When a single O atom adsorbed on Mg(0001) is calculated with transition-state theory on RPBE with r²SCAN+rVV10's prefactor (remark: the same calculation in r2SCAN+rVV10 missed its lab check on barriers), the site-to-site jump frequency per path along the easiest direction at 25 °C is 2.7 s⁻¹, the site-to-site jump frequency per path along the easiest direction at 100 °C is 970 s⁻¹, the site-to-site jump frequency per path along the easiest direction at 250 °C is 800000 s⁻¹ and the site-to-site jump frequency per path along the easiest direction at 400 °C is 3.3e+07 s⁻¹.
When a shorted capacitor of wurtzite Al0.67Sc0.33N (0001) between Nb(111) electrodes (8 cation planes thick, ordered alloy with zigzag chains of the rarer cation, bcc Nb strained to fit the film, abrupt single-domain model) is calculated with LDA on r²SCAN+rVV10 geometries (remark: the same calculation in r2SCAN+rVV10 missed its lab check; the electrode is strained by up to 5.3%; includes any change in the interface's bonding), the electron barrier change ΔΦ_n upon polarization switching (away from the electrode minus toward it) is 0.23 eV.
We ran r²SCAN ΔSCF on r²SCAN+rVV10 geometries on a C atom (in C3H9Si; bonded to 3 H and Si; one of 3 alike) of reacted SiMe3(NHSiMe3) (split into C3H9Si (on Si) and C3H10NSi (on Si)) on clean NiSi(010) surface (indexed in Pnma with b as the shortest axis) (coverage 0.44 per nm²) (remark: its lab check passed, but had no case like this; the thin slab distorts; the surface is metastable, as it has a lower form; other products may be lower) and found that its E_B(C 1s) (E_F = 0, calibrated to one experimental line) is 283.93 eV.
When crystalline BAs (F-43m) containing 3.12 Ge_B impurities per hundred B sites (1.1×10²¹ cm⁻³) (periodic array of neutral dopants, at the undoped r2SCAN lattice, no spin-orbit coupling) is calculated with r²SCAN (remark: not checked against measurements), the VBM shift upon doping, with host-core alignment is -0.035 eV, the fraction of spectral weight preserved at the valence band edge is 99 %, the Ge character of the VBM is 1.9 %, the conduction-band shift ΔE_c relative to the undoped crystal, aligned at the host cores is -0.113 eV, the spectral weight retained by the conduction band edge is 98 % and the proportion of the CBM wavefunction residing on Ge is 5.0 %.
When a Zr atom (in C4H12N2Zr; bonded to 2 N, and to 4 O of the surface) of the adsorbed product of the step O-H* + O-Zr(NMe2)3* → (O)2Zr(NMe2)2* + HNMe2 (earlier: Zr(NMe2)4 binds at O-H and loses NMe2 as HNMe2) on hydroxyl-covered monoclinic HfO₂(-111) with OH densities of 2.3 nm⁻² (terminal) and 2.3 nm⁻² (bridging) (coverage 0.76 per nm²) is calculated with r²SCAN ΔSCF on r²SCAN+rVV10 geometries (remark: not checked against measurements; the product may have lower forms; less sure for a transition metal in a compound), the Zr 3d5/2 core-level shift vs. Zr bonded to 4 N in gas-phase Zr(NMe2)4 is 0.33 eV, the initial-state part of the Zr 3d5/2 shift (relative to Zr bonded to 4 N in gaseous Zr(NMe2)4) is 1.06 eV and the final-state (screening) part of the Zr 3d5/2 shift (relative to Zr bonded to 4 N in gaseous Zr(NMe2)4) is -0.73 eV.
When a vacancy on the Si sublattice near the nitrided SiO₂/4H-SiC interface on the polar faces (3.8 Å into the 4H-SiC from interface 2, the C face, (000-1), of 4H-SiC against nitrided SiO2, at a site bonded to 4 C) is calculated with TASK (remark: one site in one model; shallow levels aren't counted; the defect moves or rebonds away from this site; its rebonding leaves an atom further out short of a bond), the equilibrium charge state for E_F = E_VBM of 4H-SiC is 2 e and the equilibrium defect charge with E_F aligned to the bottom of the conduction band of 4H-SiC is -3 e.
We ran PBE0-D3(BJ)//ωB97X-D3(BJ) on the gas-phase ligand exchange NbI5 + TiCl4 → NbClI4 + TiCl3I (remark: not checked against measurements) and found that its singlet TS enthalpy at 298 K with respect to the isolated reactants (step 1 of 2) is -18.8 kJ mol⁻¹.
When the formation of IrH₂(SiHCl₂)(PF₃)₃ from IrH(PF₃)₃ and SiH₂Cl₂ by gas-phase oxidative addition is calculated with ωB97X-D3(BJ), the q_Hirshfeld(Ir) in the product is -0.19 e.
When an N atom (in C16H40N4Ta, which has no bond to the surface; bonded to 2 C and Ta; one of 2 alike) of reacted Ta(NtBu)(NEt2)3 (turned into C16H40N4Ta (with H from the slab, with no bond to the surface)) on β-Si3N4(0001) with 6.0 OH and 6.0 NH per nm² (coverage 0.67 per nm²) is calculated with PBEsol ΔSCF on r²SCAN+rVV10 geometries (remark: not checked against measurements; the surface is metastable, as it has a lower form; other products may be lower), the shift in N 1s binding energy relative to N bonded to 2 C and Ta in gaseous TBTDET is 1.10 eV.
When the reaction (CH3)2NNH2* → CH3N(CH2)NH2* + H* on Mo(110) precovered with 2.3 acac per nm² (1.75 nm² cell, acac: acetylacetonate) is calculated with rev-vdW-DF2 (remark: the layer has a lower arrangement that the search missed), the length of the breaking C-H bond in the transition state is 1.46 angstrom, the ν‡ (magnitude of the imaginary frequency, fixed slab) is 1078 cm-1, the net Bader charge of the adsorbate at the transition state is -0.24 e and the ΔZPE‡ (forward) is -0.16 eV.
We ran B2GP-PLYP-D3(BJ)//ωB97X-D3(BJ) on the gas-phase dissociative ionization e⁻ + WCl5(py) → WCl4(py)⁺ + Cl + 2 e⁻ (py: pyridine) (remark: not checked against measurements) and found that its 0 K thermochemical limit for the reaction is 10.03 eV.
We ran LC-ωPBE-D3(BJ)/SMD//B3LYP-D4 on the reaction of the SiGe model cluster SiH(OH)₂-GeH₃ with HF₂⁻ and NH₄⁺ in water that breaks the Si–Ge bond (3 further explicit waters, etchant at 1 mol/L, its parts already together, associative path) (remark: this method missed its lab check; in ωB97M-V/SMD it lies below a neighboring minimum, so is no barrier from that side) and found that its ΔG(TS3, H transfer) vs. separated reactants at 25 °C is 35.3 kJ mol⁻¹.
When a lone Co adatom on the Ir-alloyed Cu(100) surface, with Ir in 25% of top-layer sites is calculated with transition-state theory on PBEsol with r²SCAN+rVV10's prefactor (remark: not checked against measurements; the adatom is partly embedded, or the surface buckles under it; the added element's arrangement is assumed), the site-to-site jump frequency per path along the easiest direction at 25 °C is 100 s⁻¹, the site-to-site jump frequency per path along the easiest direction at 100 °C is 14000 s⁻¹, the site-to-site jump frequency per path along the easiest direction at 250 °C is 3.7e+06 s⁻¹ and the site-to-site jump frequency per path along the easiest direction at 400 °C is 8.4e+07 s⁻¹.
We ran HSE06-D3(BJ)//r²SCAN+rVV10 on the etch step CF4(g) → CF3 (on 1 C) + F (on 1 C) (CF4 breaking its C-F bond) on bare diamond(100), with symmetric dimers (2×1) (1.01 nm² cell) (remark: its k-points omit Γ, so the gap may be too wide; r2SCAN+rVV10's magnetism here may be an artefact) and found that its calculated E_gap (thin slab, incl. surface states, before reaction) is 2.64 eV, its energy of the highest occupied state of the initial slab, referenced to vacuum is -6.36 eV, its energy of the lowest unoccupied state of the initial slab, referenced to vacuum is -3.73 eV, its calculated thin-slab bandgap (transition state, surface states included) is 1.94 eV and its calculated electronic band gap of the product-adsorbed thin slab, with surface states included is 2.75 eV.
We ran r²SCAN on an O atom (bonded to 2 Ga and 1 Zn; 3.10 Å from the defect) at an O vacancy holding one H (charge +1; as H on metal; the missing O was bonded to 1 Ga and 2 Zn; nearest metals Ga at 1.7 Å, Zn at 2.0 Å, Zn at 2.2 Å, Zn at 2.9 Å and Zn at 3.8 Å) in amorphous Ga-Zn oxide (Ga:Zn = 1:1) (remark: not checked against measurements; a learned potential made the glass; without the cell's charged background, about 0.2 eV higher per unit of positive charge; with the core hole its sign may differ) and found that its ΔE_B(O 1s, initial state) with respect to the pristine-film O average is -0.26 eV and its ΔE_B(O 1s, initial state) with respect to the same site in the defect-free cell is 0.31 eV.
We ran rev-vdW-DF2 on Al(N(CH3)2)2Cp adsorbed on Al/Cu-terminated θ-CuAl2(101) (remark: the surface itself rearranges) and found that its smallest bond length between Al of the adsorbate and Cu of the surface is 2.38 angstrom, its nearest-neighbour distance from adsorbate Al to surface Al is 2.84 angstrom, its smallest bond length between N of the adsorbate and Al of the surface is 2.04 angstrom, its smallest bond length between C of the adsorbate and Al of the surface is 2.43 angstrom, its Al-N bond length of the adsorbed species is 2.02 angstrom and its d_max(C-N) within the adsorbate is 1.49 angstrom.